Calculated properties

When the etch step CHF3(g) → CHF2 (on 1 Ag) + F (on 3 Ag) (CHF3 breaking its C-F bond) on bare Ag(111) (1.15 nm² cell) is calculated with r²SCAN+rVV10, the Bader charge of the reacting Ag atom at the transition state is 0.12 e, the Bader charge of the reacting C atom at the transition state is 1.42 e and the Bader charge of the reacting F atom at the transition state is -0.70 e.